- MgCdHg2Te4 [Cm]: PBEsol E_form -0.37 eV atom⁻¹
- KSc₂NbO₆ [C2/m]: LDA (remark: doubtful: it includes the strain energy of another functional's geometry) E_form -3.24 eV atom⁻¹